| compound | system | method | remark | bulk energy difference ΔE, parent phase minus monoclinic (P21/c) phase [meV per cation] |
|---|---|---|---|---|
| substrate-free film of 5 cation planes cleaved parallel to (111) from a rhombohedral HfO₂ crystal (R3) | indexed on a 5.1 × 5.1 × 5.1 Å cell, with 2 H2O taken up on each face per 44 Å² cell, faces named by its polarization as cut | one-shot HSE06 on r2SCAN+rVV10 orbitals and geometries | not checked against measurements | 211.0 |